DFT results

Formula, Symmetry, Case, Functional, Remark, Surface energy referenced to the bulk and molecular H2 [J/m^2]
ordered Ge0.75Sn0.25(10-10), P-3m1, 10.8 Å film with H-terminated surfaces, GGA-PBE, doubtful: it includes the strain energy of another functional's geometry, 0.326
2H-SiC(10-10), -, 10.7 Å film with H-terminated surfaces, RPBE, doubtful: it includes the strain energy of another functional's geometry, -0.027